DFT results

r²SCAN+rVV10 with HSE06 band edges gives As on S's site in Cs3AsS4 (space group Pnma) (site 8d at 0.17 0.59 0.96, in the growth that favours it most) a formation energy with Fermi level at valence band top (charge +2) of -0.06 eV, a formation energy with Fermi level at valence band top (charge +1) of 0.13 eV, a formation energy with Fermi level at valence band top (charge 0) of 1.39 eV and a formation energy with Fermi level at valence band top (charge -1) of 3.58 eV.
r²SCAN with HSE06 band edges gives O vacancy in V2Te2O9 (space group P21/c) (site 4e at 0.19 0.64 0.95) (remark: further charges may be stable) a zero phonon line (hole capture at charge +1) of 2.10 eV, a relaxation energy (hole capture at charge +1) of 0.86 eV, a mean phonon energy (hole capture at charge +1) of 74 meV, a lower bound on the Huang Rhys factor (hole capture at charge +1) of 11.7, a classical barrier to nonradiative capture (hole capture at charge +1) of 0.44 eV and an emission peak if radiative (hole capture at charge +1) of 1.24 eV.